DFT results

YBiV2O8 (I-4m2) by r2SCAN meta-GGA (remark: without LO-TO splitting) -> highest phonon wavenumber at q = 0 (without LO–TO splitting) 893 cm-1
AuAsO4 (I-4) by DFT (PBEsol) (remark: without LO-TO splitting) -> highest phonon wavenumber at q = 0 (without LO–TO splitting) 790 cm-1
CdCaSe2 (R-3m) by AM05 (remark: without LO-TO splitting) -> highest phonon wavenumber at q = 0 (without LO–TO splitting) 206 cm-1
Ni4W (I4/mmm) by DFT (PBEsol) (remark: without LO-TO splitting) -> highest phonon wavenumber at q = 0 (without LO–TO splitting) 275 cm-1